DFT results

Ru₆Zn₅P (No. 71) | HSE06 hybrid DFT | DOS within ~0.4 eV of EF 0.744 states/eV per atom
HfZrOsCo (No. 216) | MACE-MPA-0 (machine-learned potential) | heat of formation -0.49 eV per atom
CaGdIrPt (No. 38) | MACE-MPA-0 (machine-learned potential) (remark: without LO-TO splitting) | highest-frequency Γ mode without LO–TO splitting 185 1/cm
CrInTe4 (P2/m), -4.5% uniaxial strain along [010], other dimensions held | DFT (PBEsol) (remark: doubtful) | energy relative to the unstrained structure 11.11 meV/atom
Al₂B₄NAs₅ (No. 8) | r2SCAN0 | calculated Eg (direct) 1.652 eV
Hf₂PtNiSi₂ (No. 160) | r2SCAN meta-GGA | mass per unit volume 10.72 g/cc | mean NN distance 2.511 Å | cell parameter a 4.180 Å | cell parameter along the c axis 20.48 Å | average distance from the Hf site to its first coordination shell 2.714 Å
Ta₆CP₅ (No. 38) | DFT (PBEsol) | heat of formation -0.32 eV per atom
Ti₂W₃Ni (No. 5), at a pressure of 8 GPa | r2SCAN+SOC | DOS within ~0.2 eV of EF 0.847 states/eV per atom
Al₃NiPt (No. 156) | DFT-LDA | cell volume per atom 14.5 Å³ per atom
Fe (No. 225), applied [001]–[110] shear of +3.6% | rVV10 | calculated Eg 0.00 eV [experimental value: unstrained Fe (phase not stated): band gap = 0 eV (a metal, no gap)]
PbNiPt2O6 (Cmmm) | DFT-LDA | cell volume per atom 11.6 Å³ per atom
C₂H₆Cl₂STe (No. 4) | rVV10 (remark: doubtful) | directional harmonic mean hole mass ⟨1/mh*⟩⁻¹ 4.776 m₀
Ti4O5 (I4/m), -1% biaxial strain in the (100) plane | GFN1-xTB (tight binding) | DOS within ~0.2 eV of EF 2.151 states/eV per atom | energy relative to the unstrained structure 0.032 meV/atom | mean biaxial stress (tension positive) 0.546 GPa
hcp Li (No. 194) | HSE12s | elastic modulus C13 4.07 GPa | elastic modulus C33 30.43 GPa | elastic modulus C44 3.65 GPa | Voigt-Reuss-Hill Poisson ratio ν_VRH 0.314 | longitudinal sound velocity vl (polycrystalline) 6.110 km s⁻¹ | shear sound speed (polycrystalline) 3.180 km s⁻¹ [experimental value: Li (bcc, Im-3m): Poisson's ratio = 0.36; Li (cubic, Im-3m): transverse speed of sound = 2.706 km/s (0 K); Li (phase not stated): longitudinal speed of sound = 6030 m/s (83 K)]
C₄H₁₀Se (No. 1) | HSE06+D3(BJ) | calculated Eg 4.74 eV
C₇H₅P (No. 7), [010] axis strained uniaxially by -0.5% | HSE06+D3 (remark: doubtful: the cell may not be fully relaxed) | conduction-band effective mass 2.29 m₀